Computed values

Within ωB97M-V/SMD//B3LYP-D4, the aqueous oxidation of the Si-H bond of SiH2(GeH3)-H (a cluster model of SiGe) by peracetic acid (3 further explicit waters, etchant at 1 mol/L, an alternative to the lowest path found, one-step oxidation) (remark: this method missed its lab check; probably too high, as this functional overestimates saddles with a long O-O bond) is found to have a Gibbs energy of activation at 25 °C taken as the largest increase from the reactants or any preceding minimum of 150.4 kJ/mol.

Within PBE0-D3(BJ)/SMD//B3LYP-D4, the aqueous cleavage of the Ge-Si bond of Ge(OSiH3)(SiH3)2-SiH3 (a cluster model of SiGe under its native oxide) by F⁻ (3 further explicit waters, etchant at 1 mol/L, associative path) (remark: this method missed its lab check; ωB97M-V's barriers for Ge and SiGe are far above those from measured etch rates) is found to have a Gibbs energy of activation at 25 °C taken as the largest increase from the reactants or any preceding minimum of 152.1 kJ/mol and a base-10 logarithm of the per-bond Eyring rate in s⁻¹ at 25 °C and an etchant concentration of 1 mol L⁻¹ of -13.9.

the aqueous cleavage of the Si-H bond of Si(SiH3)3-H (a cluster model of silicon) by water (3 further explicit waters, in pure water, associative path) was studied in ωB97M-V/C-PCM//B3LYP-D4 (remark: this method missed its lab check), where its Gibbs energy of activation at 25 °C taken as the largest increase from the reactants or any preceding minimum equals 155.5 kJ/mol and its decadic logarithm of the Eyring–Polanyi rate per bond in s⁻¹ at 25 °C in neat water equals -14.5.

Within DLPNO-CCSD(T)/CBS//B3LYP-D4 plus ωB97M-V/SMD solvation, HF$_2$⁻-mediated Si–N bond breaking in the SiH(OH)$_2$-NHSiH$_3$ cluster model of silicon nitride in water (3 further explicit waters, etchant at 1 mol/L, an alternative to the lowest path found, associative path) (remark: this method missed its lab check; ωB97M-V's Si-N barriers are far below those from measured etch rates) is found to have a Gibbs energy of activation at 25 °C taken as the largest increase from the reactants or any preceding minimum of 71.2 kJ/mol.

Ge–Si hydrolysis (cluster: Ge(GeH$_3$)$_2$(OH)-SiH$_3$, model for: SiGe, reagent and solvent: water) (3 further explicit waters, in pure water, direct path with no adduct) was studied in LC-ωPBE-D3(BJ)/SMD//B3LYP-D4 (remark: this method missed its lab check; ωB97M-V's barriers for Ge and SiGe are far above those from measured etch rates), where its Gibbs energy of activation at 25 °C taken as the largest increase from the reactants or any preceding minimum equals 177.2 kJ/mol and its decadic logarithm of the Eyring–Polanyi rate per bond in s⁻¹ at 25 °C in neat water equals -18.3.

Within r²SCAN-D4/SMD//B3LYP-D4, Ge–Si hydrolysis (cluster: GeH(GeH$_3$)$_2$-SiH$_3$, model for: SiGe, reagent and solvent: water) (3 further explicit waters, in pure water, direct path with no adduct) (remark: this method missed its lab check; ωB97M-V's barriers for Ge and SiGe are far above those from measured etch rates) is found to have a Gibbs energy of activation at 25 °C taken as the largest increase from the reactants or any preceding minimum of 205.3 kJ/mol and a decadic logarithm of the Eyring–Polanyi rate per bond in s⁻¹ at 25 °C in neat water of -23.2.

the aqueous Ga(OH)$_2$(H$_2$O)-AsH$_2$ + H$_3$PO$_4$ reaction (Ga–As cleavage, GaAs cluster model) (1 further explicit water, etchant at 1 mol/L, a path on which the metal first binds the new group) was studied in ωB97M-V/C-PCM//B3LYP-D4 (remark: this method missed its lab check; the metal has fewer neighbors than in many solids, so may react far more easily than its film; the metal may hold too few waters; ωB97M-V's barriers on metals are below measured ones), where its Gibbs energy of activation at 25 °C taken as the largest increase from the reactants or any preceding minimum equals 74.4 kJ/mol and its base-10 logarithm of the per-bond Eyring rate in s⁻¹ at 25 °C and an etchant concentration of 1 mol L⁻¹ equals -0.2.

the breaking of the germanium–silicon bond of Ge(OSiH$_3$)(SiH$_3$)$_2$-SiH$_3$, a cluster mimicking SiGe covered by its native oxide, by the OH⁻ ion in water (3 further explicit waters, etchant at 1 mol/L, associative path) was studied in ωB97M-V/SMD//B3LYP-D4 (remark: this method missed its lab check; rough, as its top isn't a saddle; ωB97M-V's barriers for Ge and SiGe are far above those from measured etch rates), where its Gibbs energy of activation at 25 °C taken as the largest increase from the reactants or any preceding minimum equals 94.1 kJ/mol, its base-10 logarithm of the per-bond Eyring rate in s⁻¹ at 25 °C and an etchant concentration of 1 mol L⁻¹ equals -3.7 and its log10 k$_{Eyring}$ (second order, per bond, k in L mol⁻¹ s⁻¹, dilute limit, 25 °C) equals -3.7.

Si-O hydrolysis aided by H2NCH2CH2NH2 (aqueous, SiO$_2$ modeled as the cluster Si(OSiH$_3$)F$_2$-OSiH$_3$) (3 further explicit waters, etchant at 1 mol/L, associative path) was studied in PBE0-D3(BJ)/SMD//B3LYP-D4 (remark: this method missed its lab check), where its Gibbs energy of activation at 25 °C taken as the largest increase from the reactants or any preceding minimum equals 42.5 kJ/mol and its base-10 logarithm of the per-bond Eyring rate in s⁻¹ at 25 °C and an etchant concentration of 1 mol L⁻¹ equals 5.4.

the aqueous SiH$_2$(OH)-Ge(GeH$_3$)$_3$ + HF reaction (Si–Ge cleavage, SiGe cluster model) (3 further explicit waters, etchant at 1 mol/L, associative path) was studied in ωB97M-V/C-PCM//B3LYP-D4 (remark: this method missed its lab check; ωB97M-V's barriers for Ge and SiGe are far above those from measured etch rates), where its Gibbs energy of activation at 25 °C taken as the largest increase from the reactants or any preceding minimum equals 69.8 kJ/mol and its base-10 logarithm of the per-bond Eyring rate in s⁻¹ at 25 °C and an etchant concentration of 1 mol L⁻¹ equals 0.6.

Ge–O bond scission by H$_3$PO$_4$ in water for GeH(GeH$_3$)$_2$–OH (a cluster model of Ge) (3 further explicit waters, etchant at 1 mol/L, associative path) was studied in ωB97M-V/C-PCM//B3LYP-D4 (remark: this method missed its lab check; rough, as its top isn't a saddle), where its Gibbs energy of activation at 25 °C taken as the largest increase from the reactants or any preceding minimum equals 65.4 kJ/mol and its base-10 logarithm of the per-bond Eyring rate in s⁻¹ at 25 °C and an etchant concentration of 1 mol L⁻¹ equals 1.3.

the acidic hydrolysis of the SiC or SiCO cluster model Si(OH)$_3$-CH$_2$SiH$_3$ at its Si–C bond by H$_3$O⁺ in the aqueous phase (6 further explicit waters, etchant at 1 mol/L, direct path with no adduct) was studied in PBE0-D3(BJ)/SMD//B3LYP-D4 (remark: this method missed its lab check; probably too high, as the hydronium must stay beside the bond), where its Gibbs energy of activation at 25 °C taken as the largest increase from the reactants or any preceding minimum equals 148.1 kJ/mol and its base-10 logarithm of the per-bond Eyring rate in s⁻¹ at 25 °C and an etchant concentration of 1 mol L⁻¹ equals -13.2.

OH⁻-mediated Si–N bond breaking in the Si(NHSiH$_3$)(NH$_2$)$_2$-NHSiH$_3$ cluster model of silicon nitride in water (3 further explicit waters, etchant at 1 mol/L, an alternative to the lowest path found, associative path) was studied in ωB97M-V/C-PCM//B3LYP-D4 (remark: this method missed its lab check; ωB97M-V's Si-N barriers are far below those from measured etch rates), where its Gibbs energy of activation at 25 °C taken as the largest increase from the reactants or any preceding minimum equals 71.2 kJ/mol.

Within r²SCAN-D4/SMD//B3LYP-D4, the aqueous cleavage of the Ge-O bond of Ge(GeH3)3-OH (a cluster model of germanium) by HF (3 further explicit waters, etchant at 1 mol/L, direct path with no adduct) (remark: this method missed its lab check) is found to have a Gibbs energy of activation at 25 °C taken as the largest increase from the reactants or any preceding minimum of 65.4 kJ/mol and a base-10 logarithm of the per-bond Eyring rate in s⁻¹ at 25 °C and an etchant concentration of 1 mol L⁻¹ of 1.3.

Si–O bond cleavage in SiH(OH)$_2$–OSiH$_3$ (hydrogen silsesquioxane cluster model) by HF with H$_3$O⁺ in aqueous solution (3 further explicit waters, etchant at 1 mol/L, its parts already together, an alternative to the lowest path found, associative path) was studied in ωB97M-V/SMD//B3LYP-D4 (remark: this method missed its lab check), where its Gibbs energy of activation at 25 °C taken as the largest increase from the reactants or any preceding minimum equals 63.2 kJ/mol.

Within ωB97M-V/SMD//B3LYP-D4, the aqueous cleavage of the Y-O bond of Y(OH)2(H2O)-OSi(OH)3 (a cluster model of a silicate of Y) by HF with H3O⁺ (3 further explicit waters, etchant at 1 mol/L, its parts already together, a path on which the metal first binds the new group) (remark: this method missed its lab check; the metal has fewer neighbors than in many solids, so may react far more easily than its film; the metal may hold too few waters; ωB97M-V's barriers on metals are below measured ones; forms with a further bridge, which can be much lower, were left out) is found to have a Gibbs energy of activation at 25 °C taken as the largest increase from the reactants or any preceding minimum of 51.6 kJ/mol and a log10 of the per-bond transition state theory rate in s⁻¹ at 25 °C with 1 M preformed etchant complex of 3.8.

the aqueous cleavage of the Ge-O bond of Ge(OH)2F-OGe(OH)3 (a cluster model of GeO2) by OH⁻ (3 further explicit waters, etchant at 1 mol/L, associative path) was studied in r²SCAN-D4/SMD//B3LYP-D4 (remark: this method missed its lab check), where its Gibbs energy of activation at 25 °C taken as the largest increase from the reactants or any preceding minimum equals 51.4 kJ/mol and its base-10 logarithm of the per-bond Eyring rate in s⁻¹ at 25 °C and an etchant concentration of 1 mol L⁻¹ equals 3.8.

Within r²SCAN-D4/SMD//B3LYP-D4, the oxidation of the Ge–Ge bond in the Ge model cluster GeF$_3$-GeH$_3$ by aqueous H$_2$O$_2$ (3 further explicit waters, etchant at 1 mol/L, multistep oxidation) (remark: this method missed its lab check; B3LYP-D4 and ωB97M-V disagree, so the saddle may be misplaced; ωB97M-V's barriers for Ge and SiGe are far above those from measured etch rates) is found to have a Gibbs energy of activation at 25 °C taken as the largest increase from the reactants or any preceding minimum of 57.4 kJ/mol and a base-10 logarithm of the per-bond Eyring rate in s⁻¹ at 25 °C and an etchant concentration of 1 mol L⁻¹ of 2.7.

Within ωB97M-V/C-PCM//B3LYP-D4, the aqueous cleavage of the Si-Si bond of SiH2-SiH2 in the ring SiH2(SiH2)3 (a cluster model of amorphous silicon) by water (3 further explicit waters, in pure water, direct path with no adduct) (remark: this method missed its lab check) is found to have a Gibbs energy of activation at 25 °C taken as the largest increase from the reactants or any preceding minimum of 99.8 kJ/mol and a decadic logarithm of the Eyring–Polanyi rate per bond in s⁻¹ at 25 °C in neat water of -4.7.

the aqueous cleavage of the P-O bond of [PH(O)2-OCH2CH3]⁻ by acid hydrolysis with H3O⁺ (3 further explicit waters, etchant at 1 mol/L, direct path with no adduct) was studied in r²SCAN-D4/SMD//B3LYP-D4 (remark: this method missed its lab check), where its Gibbs energy of activation at 25 °C taken as the largest increase from the reactants or any preceding minimum equals 108.0 kJ/mol and its base-10 logarithm of the per-bond Eyring rate in s⁻¹ at 25 °C and an etchant concentration of 1 mol L⁻¹ equals -6.1.

the reaction in water in which the ClO⁻ anion oxidizes the Ge–H bond of the Ge cluster model GeH(GeH$_3$)$_2$-H (3 further explicit waters, etchant at 1 mol/L, one-step oxidation) was studied in PBE0-D3(BJ)/SMD//B3LYP-D4 (remark: this method missed its lab check; B3LYP-D4 and ωB97M-V disagree, so the saddle may be misplaced; ωB97M-V's barriers for Ge and SiGe are far above those from measured etch rates), where its Gibbs energy of activation at 25 °C taken as the largest increase from the reactants or any preceding minimum equals 101.3 kJ/mol and its base-10 logarithm of the per-bond Eyring rate in s⁻¹ at 25 °C and an etchant concentration of 1 mol L⁻¹ equals -4.9.

Si–O bond cleavage in Si(OH)F$_2$-OSi(OH)$_3$ (a cluster model of SiO$_2$) by F⁻ in aqueous solution (3 further explicit waters, etchant at 1 mol/L, associative path) was studied in LC-ωPBE-D3(BJ)/SMD//B3LYP-D4 (remark: this method missed its lab check), where its Gibbs energy of activation at 25 °C taken as the largest increase from the reactants or any preceding minimum equals 66.6 kJ/mol and its base-10 logarithm of the per-bond Eyring rate in s⁻¹ at 25 °C and an etchant concentration of 1 mol L⁻¹ equals 1.1.

aqueous hydrolysis of the silicon–nitrogen bond by H2O in silicon nitride modeled as the Si(NH$_2$)$_2$(OH)-NH$_2$ cluster (3 further explicit waters, in pure water, associative path) was studied in LC-ωPBE-D3(BJ)/SMD//B3LYP-D4 (remark: this method missed its lab check; ωB97M-V's Si-N barriers are far below those from measured etch rates), where its Gibbs energy of activation at 25 °C taken as the largest increase from the reactants or any preceding minimum equals 52.0 kJ/mol and its decadic logarithm of the Eyring–Polanyi rate per bond in s⁻¹ at 25 °C in neat water equals 3.7.

Within ωB97M-V/SMD//B3LYP-D4, the wet chemical oxidation of the Ge-Si bond in SiGe (cluster model Ge(SiH$_3$)(OH)$_2$-SiH$_3$) by aqueous H$_2$O$_2$ (2 further explicit waters, etchant at 1 mol/L, an alternative to the lowest path found, multistep oxidation) (remark: this method missed its lab check; ωB97M-V's barriers for Ge and SiGe are far above those from measured etch rates) is found to have a Gibbs energy of activation at 25 °C taken as the largest increase from the reactants or any preceding minimum of 86.2 kJ/mol.